Simulation summary

HfO2(001) (monoclinic, clean surface), Al atom (bonded to 3 C, and to O of the surface) of intact adsorbed AlMe3, adsorption density 0.95 nm⁻²
functional: r2SCAN+rVV10
remark: the surface is metastable, as it has a lower form; at best metastable, as a reacted form is lower
d_min(Al–C): 1.95 Å
maximum bond distance r_max(Al–C): 2.14 Å
Al–O(surf) bond length: 1.80 Å
height above the topmost non-hydrogen atom of the adsorbate-free surface: 1.7 Å